Simulation summary

| Formula | Symmetry | Case | Functional | Remark | Result |
|---|---|---|---|---|---|
| solid Co(C7H9N)2(hfac)2 (C7H9N has SMILES CCc1ccncc1) | - | molecular solid with P21/c symmetry, 2-formula-unit primitive cell, idealized ordered version of a disordered crystal | r²SCAN-D4//rev-vdW-DF2 | the same calculation in rev-vdW-DF2 missed its lab check on differences between like compounds | static energy of sublimation ΔE_sub, phonons and molecular vibrations excluded 157.9 kJ/mol; ΔH_sub(298 K) estimated as ΔE_static − 2RT 153.0 kJ/mol; D4 contribution to ΔE_sub (static) 100.4 kJ/mol |
| SiH₂Cl₂ adsorbed on the Si-terminated Mo₃Si(110) surface pre-covered by 5.9 I nm⁻² | - | slab cell with a surface area of 1.35 nm² | RPBE//rev-vdW-DF2 | the same calculation in rev-vdW-DF2 missed its lab check on clean surfaces; an adsorbed state may be short-lived | adsorption energy E_ads (negative = bound) 0.14 eV |
| substrate-free 1L-GaS with one adsorbed In atom | - | - | rev-vdW-DF2 | - | equilibrium charge state at midgap 1 e |
| ordered Hf₀.₅Zr₀.₅O₂ | Pc, No. 7 | N_O–N_O complex, polar orthorhombic phase, Hf and Zr in alternate (001) planes, charge +3, spin 1/2, on the O site with 2 Hf and 1 Zr at a mean 2.11 Å and the O site with 2 Hf and 2 Zr at a mean 2.19 Å, about C1 symmetry, nucleus: O with 1 Hf at 2.01 Å and 2 Zr at 2.05 to 2.13 Å, 2.89 Å from the atom with the most spin | PBEsol on HSE06 geometries | - | isotropic part of the ¹⁷O hyperfine tensor -6.25 MHz; uniaxial hyperfine constant b of the oxygen-17 nucleus (A∥ = a + 2b) -2.67 MHz; integrated spin magnetization in the atom's Voronoi volume 0.017 electrons |
| intergranular zinc diffusion along the Σ3(111)[1-10] symmetrical tilt boundary in fcc rhodium | - | - | RPBE | the same calculation in r2SCAN missed its lab check | Zn–V pair migration energy along [1-10] (Rh sites) 1.47 eV; Zn–V pair migration energy along [11-2] (Rh sites) 1.47 eV |
| Ga1 In1 O4 Zn1 | R3m, No. 160 | Be_Ga, ordered structure, charge state +1, phonon-carrier scattering neglected, directionally averaged | r²SCAN + T-matrix and Boltzmann transport | this method missed its lab check on dopants that give free carriers; the defect's scattering is probably a little low; the real, disordered material conducts heat much less well | κ_L at room temperature with 1 × 10¹⁷ defects/cm³ 24.0 W/m·K; k_L (300 K, defect conc. 1e18 cm⁻³) 23.8 W/m·K; κ_ph (T = 300 K, n_def = 1 × 10¹⁹ cm⁻³) 22.7 W/m·K; phonon thermal conductivity at room temperature and a defect density of 1 × 10²⁰ cm⁻³ 17.9 W/m·K; lattice thermal conductivity κ_L (300 K, 1e21 defects/cm³) 10.3 W/m·K |
| amorphous In-Ga mixed oxide with a molar In-to-Ga ratio of 3:1 | - | In atom (bonded to 5 O; 2.98 Å from the defect) at an O vacancy with one H 3.6 Å away (charge -1; as H on metal; the missing O was bonded to 3 In and 1 Ga; the metals nearest to the vacant site are Ga at 1.3 Å, In at 1.7 Å, In at 2.6 Å, In at 2.6 Å and In at 3.7 Å) | r²SCAN | such values missed their lab check, which had only other elements; a learned potential made the glass; metals trap two of the electrons, and in HSE06 such forms are almost never as stable as charge +1 | C_Q(¹¹⁵In) 373 MHz; quadrupolar asymmetry parameter η_Q 0.41 |
| w-AlN | - | Zn_Al–Va_N complex, charge +1, spin 1/2, about Cs symmetry, nucleus: Zn with 3 N at 1.95 to 1.97 Å, part of the defect, 3.38 Å from the atom with the most spin | DD-PBE0 on HSE06 geometries | the isotropic part lacks core polarization | isotropic part of the zinc-67 hyperfine coupling -0.12 MHz; axial component (A∥ − A_iso)/2 of the ⁶⁷Zn hyperfine tensor 4.89 MHz |
| amorphous Ta2O5 with 4.7 OH per nm² | - | reaction O-Zr(NEtMe)3* + H2O → O-Zr(NEtMe)2(OH)* + HNEtMe (co-reactant's ligand exchange; following O-H* + Zr(NEtMe)4 → O-Zr(NEtMe)3* + HNEtMe; the grafted Zr is bonded to one O and one OH of the surface), 1.27 nm² cell | r²SCAN+rVV10 | one patch of a glass that a learned potential made; other bonds change too; the saddle covers only a later part of the step | ZPE(TS) − ZPE(initial state of the path) -0.08 eV; ΔE_ZPE of the TS with respect to the separated reactants 0.12 eV |
| interstitially incorporated Ag in amorphous GeSe | - | defect charge +1, ensemble average over cells | r²SCAN+rVV10 on r²SCAN geometries | not checked against measurements; a learned potential made the glass | overall barrier to travel 10 Å from the most stable position 0.55 eV |
| amorphous In-Zn mixed oxide with a molar In-to-Zn ratio of 5:1 | - | O atom (bonded to 4 In; 2.88 Å from the defect) at an O vacancy holding two H (charge +2; as one H on metal and a hydroxyl; the missing O was bonded to 3 In; nearest metals In at 1.9 Å, In at 2.2 Å, In at 2.7 Å, In at 3.1 Å and In at 3.3 Å) | r²SCAN | such values missed their lab check; a learned potential made the glass; the sign means little, as η is near 1 | C_Q(¹⁷O) -2.29 MHz; quadrupolar asymmetry parameter η_Q 0.99 |
| zinc-blende GaAs | F-43m | B on Ga's site next to interstitial H, charge -1, C3v symmetry | r²SCAN | - | bond length r(B–H) at the defect centre (64-site cell, one-point Brillouin-zone sampling) 1.203 Å; total spin moment m_spin 0 Bohr magnetons |
| Nb | Im-3m, No. 229 | Fᵢ, lowest-energy site, F coordinated by 6 Nb, relative to gas-phase F₂ | r²SCAN | not checked against measurements | solution energy E_sol excluding zero-point energy -2.35 eV; dissolution energy including zero-point vibrational energy -2.32 eV |
| W | Pm-3n, No. 223 | Clᵢ, most favorable position, Cl 5-fold coordinated by W | r²SCAN | - | ħω_min of the three Cl normal modes (frozen host) 52 meV; energy quantum of the second-highest of the three localised chlorine vibrations with the host held fixed 57 meV; highest vibrational mode energy ħω of Cl (host atoms fixed) 57 meV |
| o-HfO₂ (Pca2_1) anion-doped with Se on 1.56% of the anion sublattice | - | mechanically free, Hf₃₂O₆₃Se cell, lowest of the unconstrained pathways found for reversing the polarization of 32 formula units | r²SCAN+rVV10 | not checked against measurements | ferroelectric switching energy barrier 44.9 meV per formula unit |
| amorphous SiO₂ on an amorphous InGaZnO₄ substrate | - | In atom (bonded to 4 O at 2.12 to 2.16 Å and 1 S at 2.48 Å; bonded to the added S; 0.8 Å into the amorphous InGaZnO4 from the interface) at an O vacancy with added S (charge 0; 1.5 Å into the amorphous InGaZnO4 from the interface) in a stack | PBEsol ΔSCF on HSE06 geometries | atoms' shifts narrowly missed their lab check; one small model of the interface | change in the same atom's In 3d binding energy on introducing the defect 0.08 eV; initial-state contribution to the In 3d core-level shift relative to the same atom without the defect 0.23 eV; final-state contribution to the In 3d core-level shift relative to the same atom without the defect -0.15 eV |
| a single Y adatom on Hf(0001) | - | - | transition-state theory on PBEsol | the same calculation in r2SCAN+rVV10 missed its lab check on barriers; only a scale, as the barrier is under 3 kT | hopping rate per path in the easiest direction at 25 °C 1.1e+11 s⁻¹; hopping rate per path in the easiest direction at 100 °C 1.9e+11 s⁻¹; hopping rate per path in the easiest direction at 250 °C 3.6e+11 s⁻¹; hopping rate per path in the easiest direction at 400 °C 5.2e+11 s⁻¹ |
| In₂O₃ with an amorphous structure | - | O atom (bonded to 4 In; 2.78 Å from the defect) at an O vacancy holding one H (charge +1; as H on metal; the missing O was bonded to 4 In; nearest metals In at 2.3 Å, In at 2.4 Å, In at 2.5 Å, In at 2.5 Å and In at 3.0 Å) | r²SCAN | such values missed their lab check; a learned potential made the glass | C_Q(¹⁷O) 2.10 MHz; quadrupolar asymmetry parameter η_Q 0.33 |
| diamond(111), with one H on each top C atom | - | etch step F2(g) → 2 F (near the surface, with no covalent bond to it), with none of the surface's bonds parted, where those two aren't free atoms, but lie 2.0 Å apart as the molecule's anion (the first reaction of F2 near the C-C back bond of (*C)3CH), 0.88 nm² cell | r²SCAN+rVV10 | not checked against measurements; a state is metallic, and so sensitive to the k-mesh; the gas has taken charge in one state, which semilocal DFT tends to put too low | E_rxn (product minus isolated reactants) -1.17 eV |
| reaction Mo((CH3)3CN)2(N(CH3)2)2* → Mo(CH3C(CH2)(CH3)N)((CH3)3CN)(N(CH3)2)2* + H* on Si-terminated tetragonal MoSi2(112) precovered with 4.8 Cl per nm² | - | slab cell with a surface area of 1.65 nm² | rev-vdW-DF2 | the surface itself rearranges; the layer rearranges into a higher form than its reference, and a lower one may exist | stretched C-H bond length in the TS geometry (bond breaking) 1.64 Å; magnitude of the imaginary frequency at the transition state in the rigid-slab approximation 870 cm^-1; net atomic Bader charges summed over the adsorbate in the transition state -0.67 e; zero-point vibrational energy correction to the forward reaction barrier -0.22 eV |
| amorphous Ga-Zn mixed oxide with a molar Ga-to-Zn ratio of 2:1 | - | O atom (bonded to 2 Ga and 1 Zn; 3.28 Å from the defect) at interstitial H (charge -1; as a hydroxyl; nearest metals Ga at 2.4 Å, Ga at 2.6 Å, Ga at 2.9 Å, Zn at 3.0 Å and Ga at 3.1 Å) | r²SCAN | such values missed their lab check; a learned potential made the glass; metals trap two of the electrons | C_Q(¹⁷O) 5.81 MHz; quadrupolar asymmetry parameter η_Q 0.41 |
| S-doped In₂O₃ (Ia-3, 4.17% of O sites substituted, 1.9×10²¹ cm⁻³) | - | regularly spaced neutral dopants, constrained to the pristine r2SCAN cell, no SO coupling | LAK on r²SCAN geometries | not checked against measurements | doping-induced valence band edge shift (aligned at the host cores) 0.011 eV; spectral weight P_Km(k) of the valence band edge state 94 %; S contribution to the valence band maximum 10 %; dopant-induced CB edge shift (host-core reference) 0.190 eV; retained spectral weight at the conduction band minimum (CBM) 95 %; fraction of the conduction band edge state on sulfur 2.4 % |
| S at the coincidence interface of Ru(0001) with bcc Ta(110) | - | one solute atom per 0.76 nm², matched at 6:5 surface cells, rotated by 19.5°, Ta strained by 0.2% and -1.8% | GGA-PBEsol | the same calculation in r2SCAN missed its lab check; an idealized interface, with no sites tried inside the Ta; the conductor would break within itself first | Rice-Wang change in cleavage work per impurity atom (negative when embrittling), impurity left on the Ta side of the cleaved interface -3.54 eV |
| zinc-blende InP | F-43m | Li on In's site, charge -2, Td symmetry, local vibrational mode: the highest of 3, 3-fold degenerate | PBEsol at r²SCAN's lattice | - | harmonic mode frequency ω (64-site supercell, Brillouin zone sampled at one point) 416 cm^-1 |